Computed values

When intermetallic FeV (Pm-3m) is calculated with rSCAN (remark: doubtful), the density of states within about 0.2 eV of the Fermi level is 0.916 states/eV per atom, the mean Fermi velocity is 3.673 10⁵ m/s, the spin polarisation near the Fermi level is 19.72 % and the largest spin moment on one atom is 2.400 μB. Experimentally, it has an ordered moment of 0.91 μB (for Fe, ordered alloy, average Fe moment).